KCoGaF6 [P312] / BEEF-vdW / magnetic moment per atom: 0.3 μB per atom